AsCo2InP (Fmm2); DFT-LDA; density of states within about 0.2 eV of the Fermi energy: 0.667 states/eV per atom
Ge3Mg4Se5Te2 (R3m), biaxially strained by -3% in the (0001) plane, cell otherwise fixed; r²SCAN; me*: 0.26 m_0
CoGeMn (I4mm); DFT-LDA; formation energy from the elements: 0.0 eV/atom
W2Mo2S2Te5Se (Cm), +1.5% biaxial strain in the (001) plane; rMS-RPBEl; calculated lowest direct band-gap energy E_dir: 1.143 eV
AlGeRh2Y (P4/nmm); M11-L; density of states within about 0.2 eV of the Fermi energy: 0.515 states/eV per atom
Ag3FrNa2Sb2 (R-3m); HSE; formation energy from the elements: -0.3 eV/atom
RbNaMoF6 (P312); GGA-PBEsol; calculated density: 3.148 g cm⁻³; avg. NN distance rNN: 2.094 Å; a-axis lattice constant: 5.792 Å; mean Mo-site bond distance (CN = 6): 1.960 Å
InS6Y3 (Cmc21), uniaxial strain ε = -2.25% along [100]; HSE; maximum first-shell S–neighbour separation r_max: 2.916 Å; mean transverse normal strain: 0.533 %